Compound; Space group; System; Method; Remark; Result; expt.
orthorhombic Zn₃MgO₄; Cmmm; uniaxial strain ∥ [100]: -1.6%; HSE06+BSE; -; real part of the complex refractive index at 589 nm with excitonic effects 2.085; -
tetragonal SnNiAg; P4₂/mmc; -; PET-OMat-S (machine-learned potential); without LO-TO splitting; highest phonon wavenumber at q = 0 (without LO–TO splitting) 235 cm⁻¹; -
trigonal Ga₃In₃Al₂N₈; P3m1; -; BLYP; doubtful: it includes the strain energy of another functional's geometry; enthalpy of formation -0.35 eV atom⁻¹; -
hexagonal BCl₃; P6₃/m; at 2 GPa; rVV10; without LO-TO splitting; highest phonon wavenumber at q = 0 (without LO–TO splitting) 893 cm⁻¹; -
rhombohedral InZnCuBa; R3m; -; r²SCAN; -; "volumetric mass density 6.042 g/cm3; average nearest-neighbor distance 2.849 angstrom; cell length a 4.450 angstrom; lattice constant c 18.32 angstrom; ⟨dNN⟩ (Cu site, 6-fold coordination) 2.658 angstrom"; -
monoclinic Zn₃CdSe₂STe; Cm; -; mTASK; -; computed minimum direct energy gap 2.389 eV; -
rhombohedral AlZnScO₄; R3m; uniaxial strain ∥ [0001]: -1.2%; DD-RSH-CAM; -; computed minimum direct energy gap 6.715 eV; -
PbV2O6; C2/m; -; MACE-MPA-0 (machine-learned potential); doubtful: it relaxed to a cell whose proportions differ from the given one's by over 8%; lowest Γ-point phonon frequency excluding acoustic modes (imaginary reported as negative) 57.21 cm⁻¹; -
Hf2MoPt; Fm-3m; -; GGA-PBEsol; -; "D(E) averaged from about 0.2 eV below to about 0.2 eV above EF 0.350 states/eV per atom; ⟨vF⟩ 4.505 10⁵ m/s; GH 90.07 GPa; polycrystalline Young's modulus (Hill) 234.3 GPa; stiffness matrix element C11 327.5 GPa; stiffness matrix element C12 130.6 GPa"; -
tetragonal AlInCu₂S₄; I4̄2m; -; r²SCAN; -; mean atomic volume 19.7 Å³/atom; -
tetragonal ScSr₂O₃H; I4mm; -; DFT-LDA; doubtful: it includes the strain energy of another functional's geometry; enthalpy of formation -2.91 eV atom⁻¹; -
SrAl2S4; I422; -1.6% biaxial strain in the (110) plane; r2SCAN+D3(BJ); without LO-TO splitting; highest phonon wavenumber at q = 0 (without LO–TO splitting) 536 cm⁻¹; -
trigonal Mn₃BeTe₄; P3m1; using the BeCd₃Te₄ cell parameters; HSE; -; computed band-gap energy 1.84 eV; -
WInO4; Cmmm; +3% biaxial strain in the (001) plane, other dimensions held; vdW-DF-cx; -; "D(E) averaged from about 0.2 eV below to about 0.2 eV above EF 0.212 states/eV per atom; ΔE vs. the undeformed cell 25.51 meV per atom; mean in-plane stress σ∥ (positive = tensile) 10.06 GPa"; -
Mg4S5O3; R3; -; MACE-MPA-0+D3(BJ) (machine-learned potential); -; mean atomic volume 14.8 Å³/atom; -
Hf4SiC2S; P-6m2; -; PET-OMat-S (machine-learned potential); -; lowest Γ-point phonon frequency excluding acoustic modes (imaginary reported as negative) 66.68 cm⁻¹; -
triclinic GaPOS₃; P1; uniaxial strain ∥ [001]: +2.4%; r²SCAN; -; mean atomic volume 21.4 Å³/atom; -
rhombohedral Cd₄HgSSe₄; R3m; -; optB88-vdW; -; mean atomic volume 29.1 Å³/atom; -
AlIn2Se2S2; C2/m; -; PET-OMat-S (machine-learned potential); -; mean atomic volume 22.9 Å³/atom; -
15R-SiC; -; at 5 GPa; GGA-PBEsol; -; computed band-gap energy 1.84 eV; SiC (15R, R3m) at ambient pressure: band gap 2.99 eV (indirect, exciton gap)
monoclinic ZnPbBr₂I₂; C2/m; -; rVV10; -; mean atomic volume 34.0 Å³/atom; -
orthorhombic Pd₂V; Cmcm; using the VCu₂ cell parameters; BLYP; -; D(E) averaged from about 0.2 eV below to about 0.2 eV above EF 0.877 states/eV per atom; -
cubic CuIn₇Au₄; P4̄3m; -; MS-PBEl; -; enthalpy of formation -0.22 eV atom⁻¹; -
Mg3ZnSe4; R-3m; -; GGA-PBEsol; -; lowest Γ-point phonon frequency excluding acoustic modes (imaginary reported as negative) 51.69 cm⁻¹; -
NaTbO2; I41/amd; +1% biaxial strain in the (001) plane; HISS; -; "maximum atom-resolved spin moment 5.906 Bohr magnetons; ΔE vs. the undeformed cell 2.088 meV per atom; mean in-plane stress σ∥ (positive = tensile) 2.384 GPa"; -
rhombohedral ZnMgSe₂; R3̄m; -; PBEsol+U; -; CBM effective mass 0.22 m_0; -
WC-type NbN; -; -; MN12-SX; -; D(E) averaged from about 0.2 eV below to about 0.2 eV above EF 0.025 states/eV per atom; -
cubic Ni₃RuSi₈; Pm3̄m; -; GGA-PBEsol; -; K0 171 GPa; -
PtSi4C4Sn; P3m1; -; DFT-LDA; -; D(E) averaged from about 0.2 eV below to about 0.2 eV above EF 0.156 states/eV per atom; -
trigonal B₂Al₄Sb₅As; P3m1; -; optB86b-vdW; -; enthalpy of formation 0.12 eV atom⁻¹; -
trigonal Zn₃HgCd₂Se₆; P3m1; -; HSE; -; enthalpy of formation -0.72 eV atom⁻¹; -
FePt2; C2/m; -; GGA-PBEsol; -; magnetic moment 1.18 Bohr magnetons per atom; -